crystal & system & theory & remark & distance between the manganese solute and its closest oxygen neighbor [Å] & distance between the manganese solute and its closest aluminum neighbor [Å] & distance between the manganese solute and its closest ruthenium neighbor [Å] & Hirshfeld-partitioned magnetic moment of solute Mn [μ_B] & Voronoi volume of the Mn solute [Å3] \\
\hline
Mn located at the coincidence interface formed by Ru(0001) and the Al-terminated α-Al$_2$O$_3$(0001) surface & minimum-energy site, areal solute density 1/0.76 nm⁻², commensurate 3:1 surface cells, θ = 30°, ε(Al$_2$O$_3$) = -1.6%, -1.6% & DFT-r2SCAN & an idealized interface, with no sites tried inside the Al2O3 & 2.19 & 2.57 & 2.64 & 3.45 & 13.4 \\